{"compound": "TlCu₄Se₃", "space_group": "P4/mmm", "method": "r2SCAN", "mean atoms-in-molecules (AIM) basin volume for Tl [Å³]": 28.7, "mean atoms-in-molecules (AIM) basin volume for Cu [Å³]": 13.3, "mean atoms-in-molecules (AIM) basin volume for Se [Å³]": 24.5}
{"compound": "Sc₂InSn₂", "space_group": "P4/mbm", "method": "r2SCAN", "mean atoms-in-molecules (AIM) basin volume for Sc [Å³]": 13.5, "mean atoms-in-molecules (AIM) basin volume for In [Å³]": 28.7, "mean atoms-in-molecules (AIM) basin volume for Sn [Å³]": 31.8}
{"compound": "HgIr(PO4)2", "space_group": "C2/m", "method": "r2SCAN", "mean atoms-in-molecules (AIM) basin volume for Hg [Å³]": 20.9, "mean atoms-in-molecules (AIM) basin volume for Ir [Å³]": 11.9, "mean atoms-in-molecules (AIM) basin volume for P [Å³]": 2.9, "mean atoms-in-molecules (AIM) basin volume for O [Å³]": 14.3}
{"compound": "RhPd₅", "space_group": "P4/mmm", "method": "r2SCAN", "mean atoms-in-molecules (AIM) basin volume for Rh [Å³]": 14.5, "mean atoms-in-molecules (AIM) basin volume for Pd [Å³]": 14.9}
{"compound": "Ba₂Mg₃Pd₂", "space_group": "C2/m", "method": "r2SCAN", "mean atoms-in-molecules (AIM) basin volume for Ba [Å³]": 31.5, "mean atoms-in-molecules (AIM) basin volume for Mg [Å³]": 14.2, "mean atoms-in-molecules (AIM) basin volume for Pd [Å³]": 43.0}
{"compound": "Sr₃GaSb", "space_group": "C2/m", "method": "r2SCAN+rVV10", "mean atoms-in-molecules (AIM) basin volume for Sr [Å³]": 26.2, "mean atoms-in-molecules (AIM) basin volume for Ga [Å³]": 44.2, "mean atoms-in-molecules (AIM) basin volume for Sb [Å³]": 57.4}
{"compound": "Pd₆Cu₅Si", "space_group": "Cmmm", "method": "r2SCAN", "mean atoms-in-molecules (AIM) basin volume for Pd [Å³]": 15.5, "mean atoms-in-molecules (AIM) basin volume for Cu [Å³]": 10.9, "mean atoms-in-molecules (AIM) basin volume for Si [Å³]": 10.4}
{"compound": "YTiS₃", "space_group": "Pnma", "method": "r2SCAN", "mean atoms-in-molecules (AIM) basin volume for Y [Å³]": 14.3, "mean atoms-in-molecules (AIM) basin volume for Ti [Å³]": 9.6, "mean atoms-in-molecules (AIM) basin volume for S [Å³]": 25.1}
{"compound": "CaNiPdO₄", "space_group": "Imma", "method": "r2SCAN+U", "mean atoms-in-molecules (AIM) basin volume for Ca [Å³]": 13.3, "mean atoms-in-molecules (AIM) basin volume for Ni [Å³]": 9.5, "mean atoms-in-molecules (AIM) basin volume for Pd [Å³]": 11.3, "mean atoms-in-molecules (AIM) basin volume for O [Å³]": 12.9}
{"compound": "La5NiSn2", "space_group": "Pbam", "method": "r2SCAN", "mean atoms-in-molecules (AIM) basin volume for La [Å³]": 27.7, "mean atoms-in-molecules (AIM) basin volume for Ni [Å³]": 30.4, "mean atoms-in-molecules (AIM) basin volume for Sn [Å³]": 42.9}
{"compound": "Tl₅Ce₂Br₁₂", "space_group": "C2/m", "method": "r2SCAN+U", "mean atoms-in-molecules (AIM) basin volume for Tl [Å³]": 32.7, "mean atoms-in-molecules (AIM) basin volume for Ce [Å³]": 21.0, "mean atoms-in-molecules (AIM) basin volume for Br [Å³]": 41.6}
{"compound": "CsK₃Br₄", "space_group": "Cmmm", "method": "r2SCAN+rVV10", "mean atoms-in-molecules (AIM) basin volume for Cs [Å³]": 38.7, "mean atoms-in-molecules (AIM) basin volume for K [Å³]": 22.8, "mean atoms-in-molecules (AIM) basin volume for Br [Å³]": 48.6}
{"compound": "C14H12N4O5", "space_group": "P-1", "method": "r2SCAN+rVV10", "mean atoms-in-molecules (AIM) basin volume for C [Å³]": 9.6, "mean atoms-in-molecules (AIM) basin volume for H [Å³]": 5.9, "mean atoms-in-molecules (AIM) basin volume for O [Å³]": 15.6, "mean atoms-in-molecules (AIM) basin volume for N [Å³]": 10.1}
{"compound": "C₉H₆FNO₂", "space_group": "P2₁/c", "method": "r2SCAN+rVV10", "mean atoms-in-molecules (AIM) basin volume for C [Å³]": 9.3, "mean atoms-in-molecules (AIM) basin volume for H [Å³]": 4.9, "mean atoms-in-molecules (AIM) basin volume for O [Å³]": 17.6, "mean atoms-in-molecules (AIM) basin volume for N [Å³]": 13.7, "mean atoms-in-molecules (AIM) basin volume for F [Å³]": 15.8}
{"compound": "Pd₅Pt₅Au₂", "space_group": "P-1", "method": "r2SCAN", "mean atoms-in-molecules (AIM) basin volume for Pd [Å³]": 14.3, "mean atoms-in-molecules (AIM) basin volume for Pt [Å³]": 16.4, "mean atoms-in-molecules (AIM) basin volume for Au [Å³]": 16.1}
{"compound": "Ti₂MnAu", "space_group": "P4/mmm", "method": "r2SCAN", "mean atoms-in-molecules (AIM) basin volume for Ti [Å³]": 11.7, "mean atoms-in-molecules (AIM) basin volume for Mn [Å³]": 18.4, "mean atoms-in-molecules (AIM) basin volume for Au [Å³]": 23.1}
{"compound": "Th₂CuAuAl₆", "space_group": "P4mm", "method": "r2SCAN", "mean atoms-in-molecules (AIM) basin volume for Th [Å³]": 24.1, "mean atoms-in-molecules (AIM) basin volume for Cu [Å³]": 24.3, "mean atoms-in-molecules (AIM) basin volume for Au [Å³]": 33.5, "mean atoms-in-molecules (AIM) basin volume for Al [Å³]": 14.8}
{"compound": "Sc₆AlAs₂Se₃", "space_group": "C2/m", "method": "r2SCAN", "mean atoms-in-molecules (AIM) basin volume for Sc [Å³]": 11.7, "mean atoms-in-molecules (AIM) basin volume for Al [Å³]": 30.4, "mean atoms-in-molecules (AIM) basin volume for As [Å³]": 30.0, "mean atoms-in-molecules (AIM) basin volume for Se [Å³]": 29.8}
{"compound": "SnAs2", "space_group": "Pa-3", "method": "r2SCAN+rVV10", "mean atoms-in-molecules (AIM) basin volume for Sn [Å³]": 20.3, "mean atoms-in-molecules (AIM) basin volume for As [Å³]": 25.6}
{"compound": "La5B4N9", "space_group": "Pbcm", "method": "r2SCAN", "mean atoms-in-molecules (AIM) basin volume for La [Å³]": 18.9, "mean atoms-in-molecules (AIM) basin volume for B [Å³]": 2.1, "mean atoms-in-molecules (AIM) basin volume for N [Å³]": 15.1}
{"compound": "NaLiNi₂F₆", "space_group": "R3", "method": "r2SCAN+U", "mean atoms-in-molecules (AIM) basin volume for Na [Å³]": 7.8, "mean atoms-in-molecules (AIM) basin volume for Li [Å³]": 3.2, "mean atoms-in-molecules (AIM) basin volume for Ni [Å³]": 8.8, "mean atoms-in-molecules (AIM) basin volume for F [Å³]": 13.5}
{"compound": "GaAl₃", "space_group": "Pmmm", "method": "r2SCAN", "mean atoms-in-molecules (AIM) basin volume for Ga [Å³]": 19.3, "mean atoms-in-molecules (AIM) basin volume for Al [Å³]": 15.1}
{"compound": "In₅Bi₂Te", "space_group": "Cm", "method": "r2SCAN+rVV10", "mean atoms-in-molecules (AIM) basin volume for In [Å³]": 26.0, "mean atoms-in-molecules (AIM) basin volume for Bi [Å³]": 33.0, "mean atoms-in-molecules (AIM) basin volume for Te [Å³]": 36.1}
{"compound": "Rb₂SrMgI₆", "space_group": "R-3", "method": "r2SCAN+rVV10", "mean atoms-in-molecules (AIM) basin volume for Rb [Å³]": 32.6, "mean atoms-in-molecules (AIM) basin volume for Sr [Å³]": 20.1, "mean atoms-in-molecules (AIM) basin volume for Mg [Å³]": 6.6, "mean atoms-in-molecules (AIM) basin volume for I [Å³]": 56.1}
{"compound": "ScP2Se6", "space_group": "R3", "method": "r2SCAN+rVV10", "mean atoms-in-molecules (AIM) basin volume for Sc [Å³]": 10.9, "mean atoms-in-molecules (AIM) basin volume for P [Å³]": 14.9, "mean atoms-in-molecules (AIM) basin volume for Se [Å³]": 32.0}
{"compound": "ScFe6Ge6", "space_group": "Cmcm", "method": "r2SCAN", "mean atoms-in-molecules (AIM) basin volume for Sc [Å³]": 10.9, "mean atoms-in-molecules (AIM) basin volume for Fe [Å³]": 11.6, "mean atoms-in-molecules (AIM) basin volume for Ge [Å³]": 16.6}
{"compound": "C9H6N2O5", "space_group": "P-1", "method": "r2SCAN+rVV10", "mean atoms-in-molecules (AIM) basin volume for C [Å³]": 7.7, "mean atoms-in-molecules (AIM) basin volume for H [Å³]": 4.9, "mean atoms-in-molecules (AIM) basin volume for O [Å³]": 16.7, "mean atoms-in-molecules (AIM) basin volume for N [Å³]": 12.9}
{"compound": "YPt₆In", "space_group": "P4/mmm", "method": "r2SCAN", "mean atoms-in-molecules (AIM) basin volume for Y [Å³]": 12.0, "mean atoms-in-molecules (AIM) basin volume for Pt [Å³]": 18.1, "mean atoms-in-molecules (AIM) basin volume for In [Å³]": 12.9}
{"compound": "Sc3Ru4Al", "space_group": "Pmmm", "method": "r2SCAN", "mean atoms-in-molecules (AIM) basin volume for Sc [Å³]": 9.7, "mean atoms-in-molecules (AIM) basin volume for Ru [Å³]": 22.0, "mean atoms-in-molecules (AIM) basin volume for Al [Å³]": 7.1}
{"compound": "CaLaMgSn", "space_group": "F-43m", "method": "r2SCAN", "mean atoms-in-molecules (AIM) basin volume for Ca [Å³]": 16.0, "mean atoms-in-molecules (AIM) basin volume for La [Å³]": 28.8, "mean atoms-in-molecules (AIM) basin volume for Mg [Å³]": 26.7, "mean atoms-in-molecules (AIM) basin volume for Sn [Å³]": 46.7}
{"compound": "VFe₂Ni₆", "space_group": "C2/m", "method": "r2SCAN", "mean atoms-in-molecules (AIM) basin volume for V [Å³]": 9.5, "mean atoms-in-molecules (AIM) basin volume for Fe [Å³]": 10.7, "mean atoms-in-molecules (AIM) basin volume for Ni [Å³]": 11.4}
{"compound": "Rb3Ag2O4", "space_group": "Cmcm", "method": "r2SCAN", "mean atoms-in-molecules (AIM) basin volume for Rb [Å³]": 26.8, "mean atoms-in-molecules (AIM) basin volume for Ag [Å³]": 19.9, "mean atoms-in-molecules (AIM) basin volume for O [Å³]": 15.9}